Computed values

hexagonal Sb2Te [P-3m1]
functional: r²SCAN
formation energy per atom: -0.07 eV/atom